Simulation summary

We ran r2SCAN with semicore states on an In atom (bonded to 5 O at 2.05 to 2.39 Å) in InGaZnO4 (amorphous, quench rate = 270 K/ps) (quenched, defect-free, sample ID 2) (remark: such values missed their lab check, which had only other elements; a learned potential made the glass) and found that its ¹¹⁵In NQCC (C_Q) is -271 MHz.